ClHSeTi in R3m, rhombohedral by r2SCAN+rVV10 → calculated direct band gap 1.65 eV
MgPt₂Sc in Cmmm, orthorhombic by r²SCAN → number of electrons in occupied 3d states per Sc atom 1.9, Sc 3d-band center vs. E_F (occupied states) -3.33 eV, number of electrons in occupied 5d states per Pt atom 9.2, Pt 5d-band center vs. E_F (occupied states) -3.78 eV
CaMg₅P₄ in P3̄m1, trigonal by r²SCAN → number of electrons in occupied 3p states per P atom 5.0, occupied P 3p band center relative to the valence band maximum -2.10 eV
GeLa₅S₄ in I4/m, tetragonal by r2SCAN+rVV10 → optical reflectivity R at 450 nm 25 %, optical reflectivity R at 550 nm 24 %, optical reflectivity R at 633 nm 29 %, optical reflectivity R at 650 nm 30 %
NiRhSi in Pnma, orthorhombic by r²SCAN → shortest Ni–Si bond length 2.26 Å, shortest Rh–Si bond length 2.44 Å
AuInPd₂ in Fm3̄m, cubic by r²SCAN → imaginary part of the dielectric constant due to interband transitions at 3 eV 7.3, imaginary part of the dielectric constant due to interband transitions at 5 eV 4.7
Zr4AlC2P in P-6m2 by r²SCAN → Re ε_r at 633 nm wavelength 6.2, imaginary permittivity ε″ at 633 nm 16
Co₂Ti₃Zn₃ in P6̄2m, hexagonal by r²SCAN → cell volume per atom 14.0 A^3/atom
AlCr₂GaO₆ in R3, rhombohedral by r2SCAN+U → bulk modulus K 238 GPa
AmO₁₂Sb₅ in R3̄m, rhombohedral by r²SCAN → formation energy -1.77 eV per atom
Au₄BiIn₃Sr₂ in P4̄m2, tetragonal by r²SCAN → imaginary part of the dielectric constant due to interband transitions at 3 eV 8.8, imaginary part of the dielectric constant due to interband transitions at 5 eV 6.1
AsF₄KO in P2₁/c, monoclinic by r2SCAN + SOC → valence-band spin splitting 0.00 meV, valence-band spin-splitting coefficient α 0.00 eV Å, spin-orbit-induced spin splitting in the conduction band 0.00 meV, spin-splitting parameter α of the conduction band 0.00 eV Å
Cl₂Cs₆I₂S in C2/m, monoclinic by r2SCAN+rVV10 → electron effective mass at 18° from the a axis 0.51 m₀, electron effective mass m_e* along the b direction 0.53 m₀, electron mass 18° off the ab-plane normal 0.57 m₀
Ac2CuO4 in I4/mmm by r²SCAN → electron effective mass m* 1.50 m₀
Se₃SnTl in P1̄, triclinic by r2SCAN+rVV10 → main component V_zz of the EFG tensor at Tl 2.31 ×10²¹ V/m², EFG asymmetry parameter η at the Tl site 0.87, main component V_zz of the EFG tensor at Sn 3.28 ×10²¹ V/m², EFG asymmetry parameter η at the Sn site 0.99
Fe₂GaMn in F4̄3m, cubic by r²SCAN → number of electrons in occupied 4p states per Ga atom 2.9, Ga 4p-band center vs. E_F (occupied states) -3.67 eV
BrIRbTl in P4/mmm, tetragonal by r2SCAN+rVV10 shifted to the HSE06 gap → long-wavelength index of refraction 1.95, high-frequency dielectric constant 3.81, real part of the complex refractive index at 589 nm 2.04, double refraction at long wavelengths 0.133, optical anisotropy Δn (589 nm) 0.173, V-number 14
BiMnRhO6 in P42nm by HSE → maximum absolute site-projected moment within Mn spheres 2.73 μB
oxygen in P4₂/mnm, tetragonal by r2SCAN+rVV10 → mean atoms-in-molecules (AIM) charge on O 0.00 e
Fe2As3S in Pm by r²SCAN → stiffness coefficient c44 87.9 GPa, stiffness coefficient c55 143 GPa, stiffness coefficient c66 138 GPa, stiffness coefficient c15 6.0 GPa, stiffness coefficient c25 3.2 GPa, stiffness coefficient c35 -4.6 GPa
AuLi₂PS₄ in I4̄, tetragonal by r2SCAN + SOC → valence-band spin splitting 29 meV, valence-band spin-splitting coefficient α 0.32 eV Å, spin-orbit-induced spin splitting in the conduction band 15 meV, spin-splitting parameter α of the conduction band 0.10 eV Å
C8H6N2O3 in P21/c by r2SCAN+rVV10 shifted to the HSE06 gap → threshold energy for direct absorption of 1 per micrometer 2.85 eV, calculated blueshift of the absorption onset from the bandgap 0.03 eV, threshold energy for direct absorption of 10 per micrometer 3.13 eV, direct-transition absorption coefficient α(589 nm) 0.00 per μm, ideal solar conversion efficiency of a 0.5 micron thick PV cell without phonon-assisted absorption 5.8 %
Ga₃La₂Pt in Pmm2, orthorhombic by r²SCAN → number of electrons in occupied 4s states per Ga atom 1.1, Ga 4s-band center vs. E_F (occupied states) -6.53 eV, number of electrons in occupied 4p states per Ga atom 2.2, Ga 4p-band center vs. E_F (occupied states) -2.24 eV
CeCl₂F₂ in Cmmm, orthorhombic by r2SCAN+rVV10 → in-plane electron mass 9.2 m₀, DOS effective mass m_d* of the conduction band 35 m₀, CB effective density of states at room temperature 5.3e+21 cm^-3, energy separation between the two lowest conduction bands 0.00 eV, hole mass 1.8 m₀, in-plane m_h* 1.4 m₀
LaCu4Ga8 in I4/mmm by r²SCAN → cell volume per atom 15.8 A^3/atom
CaCdCl₄ in P2/m, monoclinic by r2SCAN+rVV10 → cell volume per atom 26.1 A^3/atom
CCaGaRu₂ in Cmcm, orthorhombic by r²SCAN → unscreened free-carrier plasma energy ħω_p 3.23 eV, unscreened plasma energy (minimum over polarisation directions) 2.14 eV, lowest plasmon energy 13.21 eV, plasmonic quality factor −ε_1/ε_2 at 633 nm 0.22, opaque-surface solar absorptance α_sol 41 %, visible light transmission (VLT) through a 10 nm film 29 %
Bi₂NbZr₈ in C2/m, monoclinic by r²SCAN → optical absorption per unit volume of a small spherical particle in water between 400 and 700 nm 13 μm²/μm³, optical absorption per unit volume of a small spherical particle in water between 700 and 1350 nm 4.2 μm²/μm³
ScHfAg2Sn2 in P3m1 by r²SCAN → main component V_zz of the EFG tensor at Sc -2.76 ×10²¹ V/m², EFG asymmetry parameter η at the Sc site 0.00, magnitude of the Sc quadrupole coupling constant 14.7 MHz, highest Sc NQR frequency 3.15 MHz, main component V_zz of the EFG tensor at Hf -15.4 ×10²¹ V/m², EFG asymmetry parameter η at the Hf site 0.00
Ga₃N₃Ti₂Zr₄ in C2/c, monoclinic by r²SCAN → main component V_zz of the EFG tensor at Ti 0.74 ×10²¹ V/m², EFG asymmetry parameter η at the Ti site 0.18, magnitude of the Ti quadrupole coupling constant 4.39 MHz, highest Ti NQR frequency 0.938 MHz
AuO₂Y₂ in I4/mmm, tetragonal by r²SCAN → Fermi-level DOS projected onto Y 4d orbitals (per eV per Y atom) 0.23, Fermi-level DOS projected onto Au 5d orbitals (per eV per Au atom) 0.027, Fermi-level DOS projected onto O 2p orbitals (per eV per O atom) 0.018
CuGaIrV in F4̄3m, cubic by r2SCAN shifted to the HSE06 gap → direct-transition absorption coefficient α(589 nm) 80 per μm, ideal solar conversion efficiency of a 0.5 micron thick PV cell without phonon-assisted absorption 21.4 %